Relaxed structures from a DFT study of these cases:
- dimethylbis(methylcyclopentadienyl)hafnium adsorbed on a full inhibitor layer of butanethiol (bound by BuSH → C4H9S* + ½ H2; 6.1 per nm²) on bare W(110)
- the reaction [C4H9S]* + Hf(MeCp)2Me2 → Me* + [C4H9S]Hf(MeCp)2Me (Hf(MeCp)2Me2 = dimethylbis(methylcyclopentadienyl)hafnium) at a full inhibitor layer of butanethiol (bound by BuSH → C4H9S* + ½ H2; 6.1 per nm²) on bare W(110)
- the reaction Hf(MeCp)2Me2 → C14H19Hf* + H* (by C-H scission; Hf(MeCp)2Me2 = dimethylbis(methylcyclopentadienyl)hafnium) at a full inhibitor layer of butanethiol (bound by BuSH → C4H9S* + ½ H2; 6.1 per nm²) on bare W(110)
- the reaction Hf(MeCp)2Me2 → Hf(MeCp)Me2* + MeCp* (Hf(MeCp)2Me2 = dimethylbis(methylcyclopentadienyl)hafnium) at a full inhibitor layer of butanethiol (bound by BuSH → C4H9S* + ½ H2; 6.1 per nm²) on bare W(110)
- dimethylbis(methylcyclopentadienyl)hafnium adsorbed on a full inhibitor layer of butanethiol (bound by BuSH → C4H9S* + ½ H2; 6.1 per nm²), less one molecule per cell, on bare W(110)
- the reaction Hf(MeCp)2Me2 → C14H19Hf* + H* (by C-H scission; Hf(MeCp)2Me2 = dimethylbis(methylcyclopentadienyl)hafnium) at a full inhibitor layer of butanethiol (bound by BuSH → C4H9S* + ½ H2; 6.1 per nm²), less one molecule per cell, on bare W(110)
- the reaction [C4H9S]* + Hf(MeCp)2Me2 → Me* + [C4H9S]Hf(MeCp)2Me (Hf(MeCp)2Me2 = dimethylbis(methylcyclopentadienyl)hafnium) at a full inhibitor layer of butanethiol (bound by BuSH → C4H9S* + ½ H2; 6.1 per nm²), less one molecule per cell, on bare W(110)
- the reaction Hf(MeCp)2Me2 → Hf(MeCp)Me2* + MeCp* (Hf(MeCp)2Me2 = dimethylbis(methylcyclopentadienyl)hafnium) at a full inhibitor layer of butanethiol (bound by BuSH → C4H9S* + ½ H2; 6.1 per nm²), less one molecule per cell, on bare W(110)

They can include metastable forms and reference structures, such as a clean host or a free molecule. Learned potentials proposed many of the starting structures, and made any amorphous part.

A slab (C50H101HfS9W84), relaxed in r2SCAN+rVV10 with the first 42 atoms held:
245
Lattice="12.9382 0 0 -5.9863 11.47 0 0 0 35" pbc="T T F"
W 3.862 0.273 6
W 11.586 0.819 6
W 6.373 1.365 6
W 1.159 1.912 6
W 8.883 2.458 6
W 3.669 3.004 6
W -1.545 3.55 6
W 6.179 4.096 6
W 0.965 4.643 6
W 8.69 5.189 6
W 3.476 5.735 6
W -1.738 6.281 6
W 5.986 6.827 6
W 0.772 7.374 6
W 8.497 7.92 6
W 3.283 8.466 6
W -1.931 9.012 6
W 5.793 9.558 6
W 0.579 10.104 6
W -4.635 10.651 6
W 3.09 11.197 6
W 0 0 8.235
W 7.724 0.546 8.235
W 2.51 1.092 8.235
W 10.235 1.639 8.235
W 5.021 2.185 8.235
W -0.193 2.731 8.235
W 7.531 3.277 8.235
W 2.317 3.823 8.235
W 10.042 4.37 8.235
W 4.828 4.916 8.235
W -0.386 5.462 8.235
W 7.338 6.008 8.235
W 2.124 6.554 8.235
W -3.09 7.101 8.235
W 4.635 7.647 8.235
W -0.579 8.193 8.235
W 7.145 8.739 8.235
W 1.931 9.285 8.235
W -3.283 9.832 8.235
W 4.441 10.378 8.235
W -0.772 10.924 8.235
W 3.857 0.275 10.449
W 8.877 2.466 10.449
W 3.684 2.997 10.444
W -4.624 10.651 10.446
W 11.589 0.82 10.484
W 6.382 1.353 10.452
W 1.164 1.913 10.495
W -1.544 3.557 10.501
W 6.17 4.102 10.457
W 0.972 4.639 10.493
W 8.692 5.185 10.458
W 3.471 5.739 10.505
W -1.75 6.287 10.454
W 5.988 6.83 10.477
W 0.751 7.361 10.484
W 8.489 7.92 10.455
W 3.276 8.448 10.472
W -1.925 9.011 10.453
W 5.792 9.562 10.496
W 0.577 10.098 10.464
W 3.103 11.205 10.491
W 7.713 0.549 12.619
W 2.518 1.099 12.622
W 5.019 2.167 12.639
W -0.202 2.712 12.614
W 7.522 3.265 12.627
W 10.038 4.367 12.628
W 4.851 4.898 12.624
W -3.1 7.097 12.624
W -0.593 8.203 12.635
W 7.159 8.743 12.613
W -3.278 9.822 12.632
W 4.392 10.291 12.629
W -0.79 10.926 12.642
W 2.348 3.784 12.743
W 7.339 5.994 12.658
W 2.117 6.604 12.676
W 1.886 9.288 12.663
W 10.196 1.637 12.767
W -0.429 5.477 12.784
W 4.637 7.611 12.801
W -5.96 11.433 12.759
S 11.252 0.244 14.435
S 9.047 3.056 14.519
S 0.677 4.114 14.463
S -1.568 6.879 14.518
S 6.575 7.358 14.533
S 0.793 10.621 14.479
S -4.144 11.101 14.518
S 4.248 3.437 14.557
S 3.327 6.808 14.757
H 3.681 0.613 15.735
H 6.942 1.21 15.744
H 6.25 4.076 15.731
H 2.467 8.907 15.676
H 9.057 5.099 15.8
H 8.452 8.177 15.808
H -1.407 8.911 15.809
H 10.608 4.248 15.945
C 7.288 0.194 15.956
H 8.381 0.186 15.957
C 2.616 0.531 15.974
H 2.189 1.538 15.977
C 9.522 4.125 15.987
C 5.194 4.151 16.006
C -1.032 7.901 15.998
H 0.062 7.927 15.975
C 3.216 8.181 15.998
C 7.375 8.179 16.004
H 4.193 8.673 15.962
H 7.028 9.216 15.995
C 11.68 0.876 16.13
H -0.172 0.981 16.106
H 4.911 5.206 16.051
H 11.235 1.872 16.162
C 1.079 4.69 16.198
H 2.171 4.714 16.223
H 0.713 5.717 16.225
H 5.254 2.394 17.244
H 0.854 2.818 17.236
H 7.961 3.362 17.244
H -0.592 3.811 17.237
H 7.388 6.43 17.249
H -2.682 7.259 17.205
H -3.152 10.261 17.211
H 5.666 10.477 17.192
C 0.714 11.097 17.234
H -0.381 11.154 17.19
H 4.146 11.346 17.239
C 11.219 0.009 17.279
H 3.754 3.289 17.348
C 4.843 3.411 17.281
C 9.05 3.483 17.278
C 0.501 3.852 17.315
C -1.587 7.296 17.271
H 5.902 7.349 17.327
C 6.993 7.453 17.279
H 0.956 10.03 17.307
C -3.638 11.244 17.26
H 9.457 2.467 17.359
H -1.26 6.253 17.357
C 2.94 7.616 17.383
H -4.712 11.039 17.352
H 3.488 6.673 17.51
H 1.878 7.359 17.481
H 3.9 0.72 18.419
H 6.946 1.413 18.41
H 6.404 4.346 18.443
H 9.003 5.29 18.448
H 4.415 8.787 18.403
H -1.491 9.107 18.432
H 2.836 9.533 18.369
H 8.306 0.326 18.481
C 7.21 0.352 18.476
C 2.825 0.529 18.498
H 2.353 1.519 18.515
C 5.334 4.132 18.535
C 9.445 4.289 18.512
H 10.529 4.448 18.503
C -1.176 8.062 18.524
C 7.489 8.171 18.53
H 8.577 8.284 18.477
C 3.345 8.572 18.498
H 7.091 9.192 18.535
C 11.623 0.649 18.606
H -0.226 0.767 18.623
H 11.218 1.666 18.642
H 4.843 5.111 18.596
H -0.08 8.089 18.588
C 0.895 4.424 18.68
H 1.991 4.454 18.748
H 0.563 5.469 18.738
H 5.595 2.384 19.797
C 5.064 3.339 19.806
H -0.77 3.57 19.782
C 0.32 3.633 19.848
C 9.036 3.62 19.818
H -2.843 7.426 19.763
C -1.751 7.451 19.795
C 7.095 7.461 19.818
H -2.991 10.279 19.816
C 0.691 11.228 19.774
C -3.465 11.265 19.798
H -0.402 11.256 19.804
C 5.186 11.347 19.839
H 0.705 2.61 19.862
H 9.502 2.636 19.92
H 3.999 3.116 19.907
H 7.954 3.473 19.867
H -1.411 6.418 19.921
H 7.504 6.448 19.855
H 6.007 7.373 19.898
C 3.057 8.014 19.882
H 0.993 10.182 19.879
H 5.613 10.341 19.859
H -4.54 11.109 19.922
H 4.098 11.241 19.864
H 3.563 7.054 20.025
H 1.986 7.847 20.024
H 7.047 0.301 20.646
H 2.883 0.353 20.665
H 5.366 3.886 20.701
H 9.33 4.22 20.683
H -1.452 8.009 20.684
H 7.453 7.999 20.7
H 3.395 8.693 20.669
H 11.479 0.388 20.754
H 0.566 4.091 20.808
H 2.533 5.188 21.013
H 0.571 6.673 21.398
C 2.995 4.915 21.949
H -1.469 4.894 22.023
H 2.293 2.829 22.277
H 4.153 6.747 22.485
C 0.489 6.858 22.458
C 2.889 3.668 22.601
H -2.522 6.199 22.564
C 3.848 5.74 22.728
C -1.707 5.537 22.872
H 2.192 8.241 22.867
C 1.341 7.689 23.233
C -0.528 6.345 23.3
H -0.086 3.237 23.368
H -2.077 4.906 23.68
C 3.664 3.729 23.78
C 4.279 5.002 23.857
Hf 1.739 5.378 24.023
C 0.402 3.597 24.281
H 3.758 2.945 24.518
H 6.282 5.163 24.563
C -0.272 6.832 24.604
C 0.864 7.672 24.561
H 0.983 2.757 24.68
C 5.274 5.45 24.874
H -0.393 3.821 25.001
H 5.262 6.535 24.994
H 1.307 8.18 25.404
H -0.844 6.586 25.486
H 5.086 5 25.848
C 2.321 5.559 26.179
H 3.02 6.368 26.414
H 2.785 4.627 26.524
H 1.428 5.729 26.791

A slab (C50H101HfS9W84), relaxed in r2SCAN+rVV10 with the first 42 atoms held:
245
Lattice="12.9382 0 0 -5.9863 11.47 0 0 0 35" pbc="T T F"
W 3.862 0.273 6
W 11.586 0.819 6
W 6.373 1.365 6
W 1.159 1.912 6
W 8.883 2.458 6
W 3.669 3.004 6
W -1.545 3.55 6
W 6.179 4.096 6
W 0.965 4.643 6
W 8.69 5.189 6
W 3.476 5.735 6
W -1.738 6.281 6
W 5.986 6.827 6
W 0.772 7.374 6
W 8.497 7.92 6
W 3.283 8.466 6
W -1.931 9.012 6
W 5.793 9.558 6
W 0.579 10.104 6
W -4.635 10.651 6
W 3.09 11.197 6
W 0 0 8.235
W 7.724 0.546 8.235
W 2.51 1.092 8.235
W 10.235 1.639 8.235
W 5.021 2.185 8.235
W -0.193 2.731 8.235
W 7.531 3.277 8.235
W 2.317 3.823 8.235
W 10.042 4.37 8.235
W 4.828 4.916 8.235
W -0.386 5.462 8.235
W 7.338 6.008 8.235
W 2.124 6.554 8.235
W -3.09 7.101 8.235
W 4.635 7.647 8.235
W -0.579 8.193 8.235
W 7.145 8.739 8.235
W 1.931 9.285 8.235
W -3.283 9.832 8.235
W 4.441 10.378 8.235
W -0.772 10.924 8.235
W 3.849 0.273 10.447
W 3.682 3 10.443
W -1.745 6.289 10.449
W -1.929 9.01 10.448
W 11.58 0.811 10.474
W 6.383 1.352 10.455
W 1.16 1.926 10.487
W 8.888 2.461 10.478
W -1.539 3.553 10.495
W 6.172 4.098 10.461
W 0.973 4.643 10.491
W 8.689 5.183 10.458
W 3.472 5.744 10.503
W 5.988 6.826 10.48
W 0.753 7.365 10.479
W 8.491 7.919 10.451
W 3.273 8.457 10.478
W 5.789 9.54 10.476
W 0.577 10.099 10.463
W -4.641 10.651 10.463
W 3.11 11.202 10.49
W 7.694 0.554 12.621
W 2.518 1.091 12.618
W 5.008 2.166 12.633
W -0.24 2.655 12.638
W 10.04 4.378 12.618
W 4.842 4.893 12.628
W 7.335 5.998 12.65
W -3.098 7.1 12.624
W -0.582 8.201 12.638
W 7.161 8.746 12.615
W 1.898 9.296 12.644
W -3.272 9.819 12.641
W -0.788 10.915 12.643
W 7.523 3.262 12.656
W 2.34 3.791 12.728
W 2.117 6.609 12.673
W 4.461 10.35 12.664
W -5.958 11.442 12.663
W 10.215 1.62 12.802
W -0.423 5.479 12.757
W 4.634 7.629 12.804
S 0.64 4.082 14.423
S 9.08 3.206 14.526
S -1.563 6.886 14.51
S 6.525 7.362 14.512
S 0.743 10.701 14.506
S -4.242 11.093 14.481
S 4.222 3.433 14.55
S 10.104 0.065 14.742
S 3.304 6.813 14.76
H 12.372 0.25 15.66
H 3.557 0.635 15.714
H 2.405 8.898 15.689
H 6.326 1.224 15.777
H 6.206 3.942 15.814
H -1.481 8.916 15.805
H 8.818 5.163 15.896
H 8.297 8.299 15.851
C 6.904 0.326 16.016
C 2.498 0.506 15.956
C 11.379 0.556 15.997
H 2.023 1.49 15.987
H 11.357 1.65 16.016
C 5.148 4.125 16.027
C 9.403 4.248 16.036
H 10.464 4.51 16.006
H 4.96 5.2 16.021
C -1.098 7.911 16.01
H -0.005 7.954 16.029
C 3.145 8.165 16.018
C 7.215 8.233 16.007
H 4.118 8.664 16.026
H 6.798 9.243 15.978
H 7.964 0.584 16.066
C 0.968 4.665 16.158
H 2.057 4.721 16.211
H 0.575 5.683 16.169
H 0.746 2.79 17.198
H -0.705 3.775 17.191
H -2.785 7.264 17.167
H -3.187 10.222 17.158
C -3.716 11.181 17.227
H 4.933 2.405 17.298
H 9.576 2.532 17.315
H 7.969 3.219 17.262
H 3.568 3.494 17.339
C 4.664 3.467 17.304
C 9.032 3.484 17.293
C 0.387 3.823 17.272
H -1.37 6.25 17.345
H 7.269 6.48 17.25
C -1.691 7.295 17.262
H 5.754 7.356 17.312
C 6.842 7.491 17.275
H 0.86 10.073 17.298
H -4.779 10.929 17.313
H -0.64 10.977 17.259
C 0.451 11.091 17.274
C 5.011 11.434 17.345
H 1.762 7.295 17.429
C 2.824 7.563 17.378
H 5.25 10.365 17.356
H 9.908 0.021 17.467
H 3.373 6.618 17.495
H -0.192 0.627 18.423
H 3.791 0.67 18.414
H -1.607 9.092 18.445
H 2.666 9.439 18.442
C 6.874 0.363 18.536
C 2.717 0.465 18.477
H 7.967 0.451 18.531
C 11.657 0.662 18.527
H 2.233 1.45 18.491
H 6.499 1.391 18.503
H 11.393 1.725 18.497
H 6.311 4.152 18.518
H 8.789 5.223 18.541
C -1.307 8.042 18.535
C 7.308 8.224 18.528
H 8.394 8.359 18.486
C 3.179 8.476 18.545
H 4.249 8.705 18.505
H 6.886 9.236 18.526
C 5.216 4.141 18.558
C 9.339 4.274 18.561
C 0.79 4.418 18.625
H 10.399 4.55 18.562
H 4.911 5.195 18.558
H -0.214 8.056 18.63
H 1.883 4.5 18.661
H 0.414 5.447 18.689
H -3.02 7.414 19.713
H 0.656 2.583 19.782
C 4.746 3.466 19.84
C 9.009 3.508 19.836
C 0.297 3.615 19.821
C -1.929 7.431 19.784
C 6.912 7.508 19.811
H -3.101 10.209 19.787
C -3.581 11.191 19.769
C 0.433 11.153 19.821
C 11.242 0.069 19.867
H 5.087 2.429 19.893
H 9.58 2.577 19.891
H 7.949 3.244 19.878
H 3.654 3.448 19.898
H -0.795 3.583 19.859
H -1.599 6.397 19.923
H 7.34 6.502 19.855
H 5.826 7.401 19.874
C 2.844 7.843 19.887
H 0.82 10.131 19.88
H -4.657 11.028 19.88
H -0.656 11.091 19.876
H 10.155 0.102 19.988
H 3.35 6.877 19.992
H 1.769 7.659 19.978
H 5.559 10.492 19.951
H 2.752 0.277 20.644
H 6.767 0.224 20.704
H 11.688 0.612 20.705
H 5.114 3.983 20.729
H 9.243 4.096 20.727
H -1.657 7.986 20.683
H 7.247 8.052 20.698
H 3.149 8.473 20.726
H 0.653 4.051 20.756
H 0.448 6.342 21.427
H 2.696 5.224 21.54
H 4.81 6.953 22.045
H 1.228 8.781 22.25
C 0.214 6.8 22.377
H -0.967 4.301 22.483
H 5.893 5.625 22.45
C 2.867 5.005 22.584
C 5.112 6.28 22.848
C 0.61 8.089 22.801
H 1.173 3.641 23.105
H -2.369 5.077 23.208
C -1.296 4.9 23.332
C 3.963 5.471 23.349
C 2.065 4.168 23.407
C -0.565 6.203 23.401
H 5.556 6.88 23.642
H 3.587 8.59 23.605
C 0.078 8.297 24.093
H -1.17 4.307 24.24
Hf 1.788 6.458 24.298
C -0.638 7.14 24.463
C 3.197 8.184 24.545
C 2.656 4.131 24.687
C 3.811 4.945 24.654
H 0.228 9.173 24.706
H 2.685 9.008 25.053
H 4.063 7.907 25.157
H -1.153 6.985 25.399
H 2.276 3.606 25.549
H 4.462 5.154 25.49
C 1.345 6.177 26.478
H 0.597 5.408 26.703
H 0.967 7.115 26.901
H 2.252 5.907 27.028

A slab (C46H92HfS8W84), relaxed in r2SCAN+rVV10 with the first 42 atoms held:
231
Lattice="12.9382 0 0 -5.9863 11.47 0 0 0 35" pbc="T T F"
W 3.862 0.273 6
W 11.586 0.819 6
W 6.373 1.365 6
W 1.159 1.912 6
W 8.883 2.458 6
W 3.669 3.004 6
W -1.545 3.55 6
W 6.179 4.096 6
W 0.965 4.643 6
W 8.69 5.189 6
W 3.476 5.735 6
W -1.738 6.281 6
W 5.986 6.827 6
W 0.772 7.374 6
W 8.497 7.92 6
W 3.283 8.466 6
W -1.931 9.012 6
W 5.793 9.558 6
W 0.579 10.104 6
W -4.635 10.651 6
W 3.09 11.197 6
W 0 0 8.235
W 7.724 0.546 8.235
W 2.51 1.092 8.235
W 10.235 1.639 8.235
W 5.021 2.185 8.235
W -0.193 2.731 8.235
W 7.531 3.277 8.235
W 2.317 3.823 8.235
W 10.042 4.37 8.235
W 4.828 4.916 8.235
W -0.386 5.462 8.235
W 7.338 6.008 8.235
W 2.124 6.554 8.235
W -3.09 7.101 8.235
W 4.635 7.647 8.235
W -0.579 8.193 8.235
W 7.145 8.739 8.235
W 1.931 9.285 8.235
W -3.283 9.832 8.235
W 4.441 10.378 8.235
W -0.772 10.924 8.235
W 3.859 0.275 10.456
W 11.585 0.816 10.485
W 6.376 1.357 10.457
W 1.168 1.913 10.489
W 8.883 2.465 10.466
W 3.682 3.004 10.461
W -1.548 3.559 10.489
W 6.171 4.101 10.46
W 0.957 4.629 10.485
W 8.693 5.186 10.455
W 3.465 5.727 10.497
W -1.744 6.293 10.461
W 5.983 6.827 10.465
W 0.771 7.36 10.497
W 8.488 7.919 10.457
W 3.278 8.459 10.453
W -1.923 9.007 10.461
W 5.8 9.567 10.484
W 0.58 10.101 10.466
W -4.628 10.654 10.466
W 3.094 11.206 10.484
W 7.712 0.557 12.612
W 2.516 1.087 12.621
W 5.018 2.173 12.648
W -0.224 2.68 12.611
W 7.516 3.269 12.644
W 10.034 4.372 12.621
W 4.826 4.928 12.646
W 7.338 5.996 12.648
W 2.163 6.618 12.617
W -3.099 7.092 12.648
W -0.568 8.197 12.647
W 7.161 8.733 12.612
W -3.283 9.814 12.644
W 4.415 10.333 12.621
W -0.783 10.918 12.649
W 4.632 7.626 12.688
W 1.914 9.273 12.689
W 10.211 1.63 12.772
W 2.333 3.806 12.777
W -0.41 5.468 12.777
W 6.956 11.446 12.774
S 0.571 3.995 14.435
S 11.172 0.134 14.509
S 9.063 3.145 14.546
S 4.143 3.469 14.531
S -1.546 6.915 14.534
S 6.37 7.271 14.484
S 0.795 10.654 14.486
S -4.108 11.129 14.547
H 3.812 0.477 15.743
H 6.69 1.264 15.694
H 5.933 4.551 15.741
H 8.876 5.231 15.749
H 8.254 8.135 15.706
H -1.41 9.003 15.745
H 4.583 8.944 15.773
H 3.114 9.848 15.751
C 7.2 0.324 15.922
H 8.276 0.501 15.885
C 7.182 8.171 15.921
H 6.858 9.212 15.87
C 2.743 0.518 15.976
H 2.429 1.565 15.954
C 9.419 4.308 15.976
C 4.881 4.388 15.993
H 10.489 4.527 15.951
H 4.373 5.355 16.031
C -1.069 7.994 15.996
H 0.023 7.989 16.03
C 0.567 3.989 16.295
C 4.045 9.728 16.313
C 4.833 11.015 16.263
H 0.294 1.867 16.497
H -1.196 2.776 16.501
H 1.622 4.008 16.582
H 0.106 4.937 16.585
H 10.295 0.382 16.732
H 5.82 10.929 16.726
C -0.164 2.791 16.868
H 5.193 2.601 17.136
H 2.006 8.096 17.086
H 7.907 3.467 17.241
H 3.482 7.159 17.202
H -2.795 7.464 17.152
C 6.812 7.509 17.232
H -0.325 11.11 17.248
C 0.769 11.175 17.23
C 4.703 3.576 17.259
C 8.985 3.664 17.277
H 7.238 6.499 17.261
H 5.726 7.377 17.287
C -1.703 7.463 17.265
H 1.131 10.143 17.293
H -3.244 10.265 17.254
C -3.599 11.303 17.28
H 9.464 2.681 17.375
H 3.639 3.357 17.41
H -1.418 6.413 17.407
H -4.691 11.24 17.371
C 2.913 7.96 17.683
C 3.724 9.25 17.726
H 6.3 4.538 18.338
H 4.647 9.094 18.295
H 3.167 10.023 18.266
C 7.249 0.487 18.442
H 4.04 0.626 18.413
H 8.341 0.57 18.395
H 6.877 1.514 18.384
C -0.144 2.807 18.397
H 8.858 5.499 18.399
C 7.285 8.308 18.441
H 8.37 8.445 18.38
H -1.523 9.319 18.35
H 6.862 9.319 18.39
C 2.951 0.552 18.502
H 2.587 1.585 18.5
C 5.248 4.28 18.499
C 9.324 4.512 18.499
H 10.403 4.698 18.509
C -1.307 8.257 18.507
H 4.723 5.233 18.628
H -0.222 8.187 18.646
H 12.542 0.673 18.676
H 11.035 1.582 18.732
H 0.895 2.838 18.743
H 2.624 7.623 18.678
H -0.606 3.735 18.756
C 12.09 1.608 19.016
H 2.351 4.464 19.639
H 5.669 2.497 19.667
H -3.105 7.913 19.681
C 5.107 3.428 19.754
H 7.824 3.685 19.832
C 8.9 3.867 19.812
H 7.325 6.651 19.844
H 5.816 7.564 19.846
C 6.904 7.657 19.763
C -2.026 7.766 19.757
H 1.261 10.304 19.842
H -0.235 11.237 19.842
C 0.853 11.316 19.762
C -3.406 11.355 19.82
H 4.065 3.152 19.93
H 0.066 5.833 19.868
H -1.867 6.695 19.908
H -3.011 10.339 19.871
H -4.492 11.292 19.934
H 9.397 2.904 19.954
H -0.793 1.628 20.106
C 2.227 5.403 20.155
C 1.019 6.121 20.285
H 7.197 0.422 20.62
H 5.469 3.945 20.646
H 7.257 8.239 20.618
H 2.967 0.445 20.674
H 9.147 4.5 20.668
H -1.687 8.29 20.654
C 3.231 6.118 20.843
H 4.261 5.819 20.958
C 1.291 7.294 21.036
H 1.234 2.79 21.241
H 0.577 8.061 21.299
C 2.662 7.301 21.377
H 3.744 9.139 21.376
H -1.514 3.537 21.52
H 2.888 3.025 21.787
C 1.839 3.159 22.077
H -1.437 6.243 22.126
C 3.398 8.386 22.091
C -1.412 3.344 22.59
Hf 1.544 5.332 22.571
H 4.273 7.994 22.61
H -0.853 2.416 22.716
H 2.765 8.893 22.82
H 1.65 2.499 22.929
H 10.52 3.187 22.989
C -0.865 5.849 22.952
C -0.743 4.481 23.287
H 4.257 5.354 23.405
C 3.314 5.524 23.936
C -0.117 6.611 23.888
H -0.024 7.686 23.902
C 0.093 4.404 24.429
H 3.401 6.494 24.438
H 3.243 4.77 24.729
C 0.464 5.712 24.81
H 0.409 3.49 24.911
H 1.105 5.973 25.635

A slab (C46H92HfS8W84), relaxed in r2SCAN+rVV10 with the first 42 atoms held:
231
Lattice="12.9382 0 0 -5.9863 11.47 0 0 0 35" pbc="T T F"
W 3.862 0.273 6
W 11.586 0.819 6
W 6.373 1.365 6
W 1.159 1.912 6
W 8.883 2.458 6
W 3.669 3.004 6
W -1.545 3.55 6
W 6.179 4.096 6
W 0.965 4.643 6
W 8.69 5.189 6
W 3.476 5.735 6
W -1.738 6.281 6
W 5.986 6.827 6
W 0.772 7.374 6
W 8.497 7.92 6
W 3.283 8.466 6
W -1.931 9.012 6
W 5.793 9.558 6
W 0.579 10.104 6
W -4.635 10.651 6
W 3.09 11.197 6
W 0 0 8.235
W 7.724 0.546 8.235
W 2.51 1.092 8.235
W 10.235 1.639 8.235
W 5.021 2.185 8.235
W -0.193 2.731 8.235
W 7.531 3.277 8.235
W 2.317 3.823 8.235
W 10.042 4.37 8.235
W 4.828 4.916 8.235
W -0.386 5.462 8.235
W 7.338 6.008 8.235
W 2.124 6.554 8.235
W -3.09 7.101 8.235
W 4.635 7.647 8.235
W -0.579 8.193 8.235
W 7.145 8.739 8.235
W 1.931 9.285 8.235
W -3.283 9.832 8.235
W 4.441 10.378 8.235
W -0.772 10.924 8.235
W 3.278 8.458 10.449
W 3.857 0.276 10.454
W 11.583 0.815 10.483
W 6.376 1.357 10.459
W 1.168 1.913 10.489
W 8.883 2.466 10.464
W 3.681 3.004 10.459
W -1.548 3.559 10.489
W 6.171 4.101 10.461
W 0.958 4.629 10.484
W 8.694 5.186 10.455
W 3.466 5.727 10.496
W -1.744 6.292 10.459
W 5.982 6.825 10.464
W 0.77 7.361 10.496
W 8.488 7.919 10.459
W -1.923 9.007 10.46
W 5.801 9.566 10.485
W 0.579 10.1 10.464
W -4.628 10.654 10.464
W 3.093 11.207 10.485
W 7.711 0.555 12.615
W 2.516 1.086 12.621
W 5.017 2.172 12.648
W -0.225 2.678 12.605
W 7.514 3.27 12.644
W 10.034 4.37 12.623
W 4.826 4.93 12.648
W 7.339 5.994 12.645
W 2.163 6.619 12.613
W -3.099 7.091 12.648
W -0.566 8.196 12.648
W 7.159 8.73 12.615
W -3.281 9.811 12.642
W 4.412 10.328 12.616
W -0.785 10.918 12.644
W 4.632 7.626 12.685
W 1.913 9.273 12.684
W 10.21 1.629 12.769
W 2.334 3.806 12.777
W -0.409 5.467 12.775
W 6.957 11.443 12.772
S 0.567 3.99 14.429
S 11.166 0.132 14.5
S 9.06 3.138 14.548
S 4.135 3.465 14.531
S -1.547 6.902 14.533
S 6.361 7.261 14.482
S 0.785 10.643 14.481
S -4.123 11.115 14.541
H 6.658 1.25 15.689
H 5.916 4.552 15.748
H 8.243 8.125 15.708
H -1.401 8.992 15.738
H 3.782 0.472 15.75
H 8.839 5.209 15.765
H 4.577 8.957 15.791
H 3.098 9.848 15.781
C 7.18 0.315 15.915
H 8.254 0.506 15.878
H 2.402 1.569 15.931
C 7.17 8.168 15.917
H 6.851 9.211 15.859
C 2.711 0.521 15.969
C 9.41 4.301 15.983
C 4.863 4.386 15.998
H 10.474 4.548 15.95
H 4.352 5.352 16.032
C -1.061 7.983 15.991
H 0.031 7.976 16.021
C 0.519 3.983 16.284
C 4.041 9.745 16.327
C 4.82 11.037 16.252
H -1.205 2.707 16.413
H 0.316 1.857 16.52
H 1.565 4.031 16.602
H 0.025 4.92 16.558
H 10.273 0.408 16.704
H 5.804 10.965 16.725
C -0.199 2.769 16.842
H 5.155 2.592 17.133
H -2.782 7.427 17.148
H 7.948 3.343 17.223
C 6.789 7.513 17.228
H -0.335 11.072 17.237
C 0.758 11.158 17.223
C 4.687 3.575 17.265
C 9.004 3.635 17.282
H 7.191 6.494 17.253
H 3.522 7.198 17.268
H 5.701 7.406 17.286
C -1.691 7.465 17.268
H 2.019 8.101 17.268
H 1.141 10.134 17.287
H -3.305 10.277 17.253
C -3.653 11.317 17.272
H 9.564 2.699 17.402
H 3.621 3.379 17.434
H -1.373 6.43 17.445
H -4.746 11.261 17.352
C 2.977 7.993 17.786
C 3.761 9.298 17.758
H 6.33 4.494 18.308
H 4.703 9.179 18.304
H -1.611 9.359 18.285
H 3.205 10.077 18.292
C 7.217 0.482 18.434
H 8.308 0.586 18.396
H 3.981 0.654 18.401
H 6.826 1.502 18.368
C -0.267 2.828 18.368
H 8.63 5.432 18.406
C 7.284 8.298 18.437
H 8.372 8.402 18.378
H 6.892 9.321 18.387
C 2.893 0.565 18.497
H 2.514 1.594 18.51
C 5.274 4.267 18.493
C 9.223 4.516 18.508
H 10.267 4.848 18.534
C -1.333 8.319 18.482
H 4.779 5.235 18.633
H -0.245 8.32 18.614
H -0.342 0.69 18.72
H 11.012 1.457 18.677
H -0.834 3.718 18.666
H 0.743 2.967 18.769
H 2.777 7.659 18.804
C 12.047 1.591 18.999
H 0.128 5.768 19.438
H 2.407 4.377 19.508
H 5.653 2.468 19.653
H -3.098 7.825 19.654
C 5.14 3.425 19.755
H 7.851 3.41 19.77
C 8.868 3.805 19.808
H 7.284 6.644 19.847
H 5.792 7.581 19.836
C 6.881 7.657 19.759
C -2.011 7.84 19.759
H -3.071 10.317 19.819
H 1.24 10.303 19.839
H -0.268 11.219 19.825
C -3.445 11.343 19.807
C 0.82 11.31 19.753
H 9.54 2.961 19.99
H 4.096 3.198 19.977
C 2.207 5.289 20.048
C 0.998 6.012 20.026
H -1.701 6.826 20.017
H -4.527 11.297 19.95
H 12.052 1.659 20.089
H 7.15 0.423 20.611
H 5.564 3.93 20.626
H 7.24 8.236 20.614
H -1.773 8.487 20.606
H 2.965 0.401 20.664
H 8.934 4.473 20.669
H -1.627 4.795 20.926
C 3.098 5.954 20.922
C 1.15 7.133 20.886
H 0.415 7.902 21.067
H 1.657 2.499 21.185
H 4.098 5.633 21.175
C 2.46 7.114 21.42
H 3.581 8.913 21.599
C -1.269 4.768 21.943
H 3.115 3.1 21.968
C 2.026 3.032 22.069
C 3.088 8.183 22.249
H -0.851 2.603 22.259
Hf 1.153 5.084 22.322
C -0.877 3.61 22.65
H -1.369 6.901 22.592
C -1.134 5.874 22.821
H 2.347 8.719 22.843
H 1.814 2.395 22.934
H 3.842 7.78 22.925
H 3.431 5.606 23.884
C -0.497 3.981 23.96
C -0.653 5.385 24.058
C 2.361 5.667 24.117
H 2.173 6.686 24.475
H 0.127 2.053 24.648
H -0.432 5.98 24.932
C -0.066 3.05 25.044
H 2.173 4.999 24.963
H 0.838 3.395 25.548
H -0.847 2.96 25.803
